Computed values

[DFT-PBE] ordered In₀.₆Al₀.₄As₀.₄Sb₀.₆ (Imm2, no. 44), (100) facet, slab thickness = 6.7 Å (remark: doubtful: the gap is so narrow that the bands may be crossed or inverted): computed direct band gap = 0.539 eV
[DFT (LDA)] moncheite (platinum ditelluride), neutral Pt on the Te site (Pt_Te), supercell size: 27 atoms, chemical potential limit: Pt-rich (remark: doubtful: it includes the strain energy of another functional's geometry): E_form = 0.86 eV
[DFT-PBE] Ge₃C (R3m, no. 160), (112̄0) facet, slab thickness = 3.7 Å: E_vac − E_VBM = 4.58 eV
[DFT-PBE] CoAgAl₄ (R3̄m, no. 166), (112̄0) facet, slab thickness = 4.1 Å: electron work function = 4.01 eV
[DFT-PBEsol] YSc₂InN₄ (R3m, no. 160): a = 3.282 Å, c-axis lattice parameter = 31.64 Å
[DFT (LDA)] ordered PtGe₀.₅Si₀.₅ (Pmc2₁, no. 26), Ga-on-Ge substitution (Ga_Ge), 1 out of 8: DOS within ~0.4 eV of EF = 0.244 states/eV per atom
[DFT (LDA)] ordered Ga₀.₅Al₁.₅O₃ (R3, no. 146), neutral Li at an interstitial site (Liᵢ), pure-element reservoirs, 40-atom supercell: E_form = 2.18 eV
[DFT (LDA)] WTe₂ (tungsten ditelluride) (R3m, no. 160), 2D slab, 2 ML (remark: doubtful): E_vac − E_VBM = 4.81 eV
[optB88-vdW] ordered PbSe₀.₁₂₅S₀.₈₇₅, 2D slab: CBM depth below vacuum = 2.86 eV
[PBE+D3(BJ)] HfZrSe4 (P-3m1), P substituting for Se (site 4 of 4), 1 in 24: computed E_gap (HOMO-LUMO) = 0.000 eV
[rVV10] AlSb (aluminum antimonide) (F4̄3m, no. 216), (110) facet, slab thickness = 8.8 Å: γ_surf = 0.68 J/m2
[PBE0@PBE] NaGaSe₂ (I4/mcm, no. 140), (101) facet, slab thickness = 4.9 Å: CBM depth below vacuum = 1.97 eV
[r2SCAN+rVV10] bulk Janus 3R-MoSSe, 2D slab, 1 layer thick: computed direct band gap = 1.783 eV
[DFT-r2SCAN] ordered Si₀.₅Ge₀.₅C₂N₄ (P4̄3m, no. 215) (remark: doubtful): CBM effective mass = 1.13 m0
[DFT-PBE] Ta2NbN3 (P-6), C substituting for N, 1 in 18: ΔE_sub = 1.28 eV
[DFT-PBE] PtFeNi₆ (Fm3̄m, no. 225): net magnetic moment μ = 0.87 μB per atom
[DFT-r2SCAN] hexagonal Sc3In (P63/mmc), Pb substituting for In, 16.7% Pb (remark: doubtful): DOS within ~0.4 eV of EF = 1.339 states/eV per atom
[DFT-HSE06] strontianite (strontium carbonate), (010) facet, slab thickness = 10.3 Å: computed energy gap = 5.20 eV
[HSE06@PBE] CaI₂ (calcium iodide) (Pnnm, no. 58), (001) facet, slab thickness = 6.8 Å: computed energy gap = 4.49 eV; vs measured: bulk CaI2 (P-3m1): band gap 6.0 eV
[DFT (LDA)] zinc-blende GaAs (F-43m), (110) surface, 6.0 Å film: CBM depth below vacuum = 4.97 eV; vs measured: electron affinity 4.07 eV (single crystal, (110) face, photoelectric threshold minus gap)
[PET-OMat-S+D3(BJ) (machine-learned potential)] WMo₂S₃Se₃ (Cm, no. 8), 2D slab, 1 layer thick: cleavage energy Ecl = 0.52 J/m2
[PBE+D3(BJ)] SbSBr (antimony sulfobromide) (Pnma, no. 62), As-on-S substitution (As_S), 1 out of 8: ΔE_sub = 1.85 eV
[DFT-PBEsol] ordered NiGe₀.₅Si₀.₅ (Pmc2₁, no. 26), (010) facet, slab thickness = 5.6 Å: electron work function = 4.45 eV
[MACE-MPA-0+D3(BJ) (machine-learned potential)] HfZr2TiO8 (Pm), neutral Zr vacancy (site 1 of 2), 24-atom cell, from the pure elements: E_form = 15.36 eV
[DFT-PBE] Ni₂PI (Cm, no. 8), (010) facet, slab thickness = 3.7 Å: electron work function = 4.69 eV
[rev-vdW-DF2] BN (P-6m2), neutral F interstitial, 36-atom cell: total spin magnetic moment of the cell = 0.903 μ_B, highest spin moment of any atom = 0.067 μ_B
[DFT-r2SCAN] TaIrO₄ (Pmn2₁, no. 31): DOS within ~0.4 eV of EF = 0.300 states/eV per atom
[optB88-vdW] zinc-blende silicon carbide: mixing energy relative to C and Si in the Fd3̄m structure = -295.4 meV atom⁻¹
[SevenNet-l3i5+D3(BJ) (machine-learned potential)] ordered PbZr₀.₅Ti₀.₅O₃ (Pmm2, no. 25), Cl-on-O substitution (Cl_O) (next to 2 Ti), 1 out of 24: ΔE_sub = 1.84 eV
[DFT-PBE] HfSnO4 (Cmmm), (010) surface, 6.9 Å film: computed direct band gap = 2.607 eV
[DFT-PBE] PbSnCl₄, 2D slab: CBM depth below vacuum = 4.34 eV
[DFT-r2SCAN] LaVGe₃ (P6₃/mmc, no. 194), Ba-on-La substitution (Ba_La), 1 out of 6: a = 6.291 Å, c-axis lattice parameter = 5.696 Å, doped-site bond distance d_avg, averaged over the 12 nearest neighbours = 3.227 Å, per-atom volume change ΔV/V0 = 1.248 %